PBEsol run on (101)-oriented alpha-cristobalite SiO₂ with 4.9 Q3 Si-OH surface sites per nm², band of the O-H stretch of weakly hydrogen-bonded OH bonded to Si (the higher in wavenumber of 2 such; 3 modes per cell) at the reacting site after the step O-SiMe3* + [AlMe2(OiPr)]2 → O-Al2Me3(OiPr)2* + SiMe4 (earlier: SiMe3(NMe2) binds at O-H and loses NMe2 as HNMe2), in-plane cell area of 1.6 nm² (remark: not checked against measurements; the product may have lower forms; rough, from few k-points) finished: in-plane IR intensity per cell (x + y) = 1100 km/mol
r2SCAN run on ZnO in P63mc, As on O's site at the perfect basal screw dislocation, Burgers vector 1/3⟨11-20⟩, line along ⟨11-20⟩, core structure: shuffle set, in the middle of a six-membered ring, one defect per 12.9 Å of line (remark: this method missed its lab check in Si; the core shifts or is rebuilt, so it depends on the defects' spacing) finished: defect–dislocation interaction energy at EF = Eg/2 above the VBM, attraction counted as positive, charge +3 at the core and +1 in bulk = 1.96 eV, segregation energy to the dislocation for charge state +3, sign chosen so that positive means attraction = 2.90 eV, segregation energy to the dislocation for charge state +2, sign chosen so that positive means attraction = 2.27 eV, segregation energy to the dislocation for charge state +1, sign chosen so that positive means attraction = 1.84 eV, segregation energy to the dislocation for charge state 0, sign chosen so that positive means attraction = 1.16 eV, segregation energy to the dislocation for charge state -1, sign chosen so that positive means attraction = 1.02 eV